DFT results

| compound | space group | system | functional | remark | result |
|---|---|---|---|---|---|
| the reaction Mo(NH3)F2* → Mo(NH2)(HF)F* on Mo/N-terminated β-Mo2N(001) | - | - | r2SCAN+rVV10//rev-vdW-DF2 | the same calculation in rev-vdW-DF2 missed its lab check | reaction barrier measured from the adsorbed reactant 1.13 eV |
| HfCo3B2 | P6/mmm | r2SCAN structure | DFT (PBEsol) | the lattice has imaginary phonons at 295 K in one or more functionals | (ρ₀λ)_a, constant mean free path 23.2 ×10⁻¹⁶ Ω m²; ρλ along the c axis at constant λ 5.81 ×10⁻¹⁶ Ω m²; ρλ (constant λ, from direction-averaged σ) 11.6 ×10⁻¹⁶ Ω m² |
| the reaction Ru(dmbd)* → Ru* + dmbd* on Ru(10-11) | - | dmbd: 2,3-dimethylbutadiene | optB88-vdW//rev-vdW-DF2 | the same calculation in rev-vdW-DF2 missed its lab check; an earlier saddle may be higher | reaction barrier measured from the adsorbed reactant 0.42 eV |
| gaseous AlH(NMe2)2 | - | name: bis(dimethylamido)hydridoaluminium | PBE0-D3(BJ)//ωB97X-D3(BJ) | not checked against measurements | IP_ad 7.54 eV |
| Co | P63/mmc | under a constant hydrostatic pressure of 4 GPa | DFT (PBEsol) | - | lattice constant a 2.445 Å; c-axis length 3.948 Å |
| germanium-doped Hf$_{0.5}$Zr$_{0.5}$O$_{2}$ in the polar Pca2_1 phase, Ge on 6.25% of cation sites | - | (001) film at -3% biaxial strain, one quasi-random Hf15Zr15Ge2O64 cell | r2SCAN+rVV10 | - | volume per cation 32.15 Å3; mean polar displacement of the anions from their fluorite sites 0.284 Å; mean in-plane stress (tensile positive) -13.3 GPa |
| hydrogenated amorphous silicon carbonitride (a-SiCN:H, 39 at.% H, Si$_{36}$N$_{22}$C$_{28}$H$_{54}$ cell) | - | reaction Si-N + CH3OH → Si-OCH3 + H-N of one molecule with one Si-N bond, at one 1.76 Å bond picked as typical, with the attacked Si bonded to 4 N, and the leaving N to 1 H and 2 Si at angles of 112° and 113° to the bond, before the molecule comes | r2SCAN+rVV10 | the glass is a bond-switching model | net Bader charge of the silicon atom under attack 3.08 e; leaving N Bader charge -2.01 e |
| SiO2 on Si0.75Ge0.25(001) strained to Si | - | Ge atom (bonded to 2 Si at 2.43 to 2.45 Å and 1 Ge at 2.50 Å; 1.8 Å from the defect's centre; 5.9 Å into the Si0.75Ge0.25 from the interface) at a Si vacancy (charge -2; 4.8 Å into the Si0.75Ge0.25 from the interface) in a stack | hybrid DFT (HSE06) | one small model of the interface; the alloy is an ordered stand-in | ground-state IAO charge of Ge -0.23 e |